Calculated properties

Task: estimate the r²SCAN result for the point defect S_{C} in 4H-silicon carbide (4H phase, neutral defect on the C h site).
Answer: distance from S to Si (the 3 nearest Si) 2.16 Å, stretching force constant between S and Si (the 3 nearest Si) 9.2 eV/Å², distance from S to Si (the 4th nearest Si) 2.48 Å and stretching force constant between S and Si (the 4th nearest Si) 0.9 eV/Å²